DFT results

## 4H-SiC (P63mc), Al on Si's site next to a vacancy of C, 4H polytype, charge 0, spin 1/2, on the hexagonal site of C and the quasi-cubic site of Si, about Cs symmetry, nucleus: Si with 3 C at 1.87 to 1.90 Å, 3.22 Å from the atom with the most spin, mean of 2 alike
r²SCAN on HSE06 geometries results
atomic spin population (Voronoi partitioning): 0.103 electrons

## diamond cubic Si (Fd-3m), interstitial C, charge +1, spin 1/2, about C2v symmetry, nucleus: Si with 1 C at 1.85 Å and 3 Si at 2.34 to 2.45 Å, 1.85 Å from the atom with the most spin, mean of 2 alike
PBEsol on HSE06 geometries results
remark: another electronic state than HSE06's
atomic spin population (Voronoi partitioning): 0.017 electrons